When the reaction Al(CH3)* + 2 F* → Al vacancy + AlF2(CH3)(g) at a top Al atom (originally bonded to 2 O and 2 F) on a-Al₂O₃ surface, F surface density 7.2 nm⁻² (1.11 nm² cell) is calculated with ωB97M-V//r2SCAN+rVV10 (remark: not checked against measurements; one patch of a glass that a learned potential made; the surface is metastable, as it has a lower form), the energy cost of releasing the etch product from the surface into the gas phase is 3.03 eV.
When the reaction Hf(acac)2* + 2 F* → Hf vacancy + HfF2(acac)2(g) at a top Hf atom (originally bonded to 6 F) on (100) HfF₄ surface (1.52 nm² cell) is calculated with RPBE//r2SCAN+rVV10 (remark: not checked against measurements; a state may be metastable), the energy cost of releasing the etch product from the surface into the gas phase is -0.02 eV.
When the reaction ZnCl2(py)* + 2 H* (on O) → Zn vacancy holding 2 H + ZnCl2(py)(g) (py = pyridine) at a top Zn atom (originally bonded to 3 O) on clean wurtzite ZnO(101̄0) surface (1.34 nm² cell) is calculated with rev-vdW-DF2//r2SCAN+rVV10 (remark: not checked against measurements; a state may be metastable), the energy cost of releasing the etch product from the surface into the gas phase is 2.71 eV.
We ran r2SCAN+rVV10 on the reaction In(HCOO)* + 2 F* → In vacancy + InF2(HCOO)(g) at a top In atom (originally bonded to 3 O and 3 F) on fluorinated (111) facet of bixbyite In₂O₃ carrying 3.4 F per square nanometre (1.78 nm² cell) (remark: not checked against measurements; a state may be metastable) and found that its energy cost of releasing the etch product from the surface into the gas phase is 6.05 eV.
We ran rev-vdW-DF2//r2SCAN+rVV10 on the reaction Hf(HCOO)* + 3 F* → Hf vacancy + HfF3(HCOO)(g) at a top Hf atom (originally bonded to 5 F and 1 O) on a-HfO₂ surface, F surface density 6.7 nm⁻² (1.19 nm² cell) (remark: not checked against measurements; one patch of a glass that a learned potential made; the surface is metastable, as it has a lower form) and found that its energy cost of releasing the etch product from the surface into the gas phase is 3.78 eV.
We ran RPBE//r2SCAN+rVV10 on the reaction Ni(py)2* + 2 Cl* → Ni vacancy + NiCl2(py)2(g) (py = pyridine) at a top Ni atom (originally bonded to 5 Cl) on (101̄4) NiCl₂ surface (1.44 nm² cell) (remark: not checked against measurements; a structure isn't fully relaxed; another spin state is close in energy; its electronic state is in doubt) and found that its energy cost of releasing the etch product from the surface into the gas phase is 0.00 eV.
We ran ωB97M-V//r2SCAN+rVV10 on the reaction Al(acac)3* → Al(acac)3(g) at the added Al atom (originally bonded to 5 F) on α-AlF3(01-12) with one added AlF3 unit (1.92 nm² cell) (remark: not checked against measurements; a state may be metastable; crowded by its periodic images) and found that its energy cost of releasing the etch product from the surface into the gas phase is 3.92 eV.
When the reaction Hf(tfac)* + 3 F* → Hf vacancy + HfF3(tfac)(g) (tfac = trifluoroacetylacetonate) at a top Hf atom (originally bonded to 6 F) on (100) HfF₄ surface (1.52 nm² cell) is calculated with rev-vdW-DF2//r2SCAN+rVV10 (remark: not checked against measurements), the energy cost of releasing the etch product from the surface into the gas phase is 3.33 eV.